Compound & Symmetry & System & Functional & Result \\
\hline
3C-SiC & F-43m & interstitial Mg, charge +2 & PBEsol & distance from Mg to C (the 4 nearest C) 1.95 Å; stretching force constant between Mg and C (the 4 nearest C) 12.1 eV/Å²; distance from Mg to Si (the 6 nearest Si) 2.35 Å; stretching force constant between Mg and Si (the 6 nearest Si) 9.1 eV/Å² \\
CH3CHCH on Ru(0001) & - & - & rev-vdW-DF2 & net Bader charge on the adsorbate -0.41 e; work function change on adsorption (one adsorbate per 1.02 nm²) -0.51 eV; highest harmonic wavenumber of the adsorbate 3006 cm-1 \\